First-principles data

bare Si(001)-2×1, band of the rock of SiH2 bonded to two Si (mixed with the wag of H bonded to two Si; motion of the slab's own bonds; one mode per cell) at the reacting site after the step Si2H6(g) → Si2H5* + H* (at the two atoms of one dimer (bare Si and bare Si)), 2.4 nm² cell | rev-vdW-DF2 (remark: the product may have lower forms) | harmonic wavenumber: 474 cm-1
monoclinic HfO2 (space group P21/c), Sn on Hf's site next to interstitial N, charge +3, C1 symmetry, local vibrational mode: the 2nd highest of 2 | HSE06 at r2SCAN's lattice (remark: its lab check passed, but had no case like this; the structure may be metastable in r2SCAN; may lie within the host's longitudinal optical band) | harmonic wavenumber (96-site cell, one k-point): 974 cm-1
α-quartz SiO2 (space group P3221), B on Si's site next to C on O's site, charge +1, C1 symmetry, local vibrational mode: the 2nd highest of 4 | HSE06 at r2SCAN's lattice (remark: its lab check passed, but had no case like this) | harmonic wavenumber: 1500 cm-1
β-Si3N4(0001) covered with NH2 (6.0 nm⁻²) and NH (6.0 nm⁻²), band of the symmetric N-H stretch of weakly hydrogen-bonded NH2 bonded to Si (5 modes per cell) at the reacting site before the step Mo(CO)6 → Mo(CO)5* + CO, 1.5 nm² cell | rev-vdW-DF2 (remark: such values missed their lab check in r2SCAN+rVV10) | harmonic wavenumber (intensity-weighted mean): 3392 cm-1
α-Al2O3(0001) (hydroxylated, bridging OH: 15.3 nm⁻²), band of the O-H stretch of OH bonded to two Al (the lower in wavenumber of 2 such; one mode per cell) at the reacting site before the step O-H* + SiMe3(NMe2) → O-SiMe3* + HNMe2, 1.4 nm² cell | DFT (PBEsol) (remark: such values missed their lab check in r2SCAN+rVV10) | harmonic wavenumber: 3674 cm-1